Computed values

At the HSE06 on r2SCAN geometries level, an O atom (bonded to 4 Zn; 3.56 Å from the defect) at interstitial H (charge -1; as a hydroxyl; nearest metals Zn at 2.6 Å, Zn at 2.6 Å, In at 2.7 Å, Ga at 2.8 Å and Ga at 3.1 Å) in amorphous InGaZnO4 of low density (4.75 g/cm³) (remark: such values missed their lab check; a learned potential made the glass; metals trap two of the electrons, and in HSE06 such forms are almost never as stable as charge +1) shows an oxygen-17 quadrupolar coupling C_Q of -1.84 MHz.